DFT results

At the PET-OMat-S (machine-learned potential) level, GaAlAsSb (Pmm2) shows a G_VRH of 32.91 GPa, a Hill-averaged Young's modulus of 81.87 GPa, a polycrystalline Poisson's ratio ν (Hill average) of 0.244, a Vickers hardness H_V from an empirical formula of 4.969 GPa, an isotropic aggregate V_P of 4.625 km s⁻¹ and a transverse wave speed c_T in a polycrystalline solid of 2.692 km s⁻¹.

According to PET-OMat-S (machine-learned potential), rhombohedral AlIn4P3Sb2 (R3m) has a G_VRH of 23.72 GPa, a Hill-averaged Young's modulus of 61.21 GPa, a C11 of 80.21 GPa, a C12 of 31.20 GPa, a C13 of 29.61 GPa and a C33 of 98.12 GPa.

At the PET-OMat-S (machine-learned potential) level, orthorhombic Ni5Pd4Fe2Mn (Pmmm) shows a G_VRH of 74.28 GPa, a Hill-averaged Young's modulus of 194.0 GPa, a polycrystalline Poisson's ratio ν (Hill average) of 0.306, an isotropic aggregate V_P of 5.271 km s⁻¹, a transverse wave speed c_T in a polycrystalline solid of 2.789 km s⁻¹ and a Debye temperature from elastic constants of 396.4 K.

At the PET-OMat-S (machine-learned potential) level, Co3PdGe4 (Pm) shows a G_VRH of 57.25 GPa, a Hill-averaged Young's modulus of 151.7 GPa, a polycrystalline Poisson's ratio ν (Hill average) of 0.325, an isotropic aggregate V_P of 5.114 km s⁻¹, a transverse wave speed c_T in a polycrystalline solid of 2.603 km s⁻¹ and a Debye temperature from elastic constants of 359.5 K.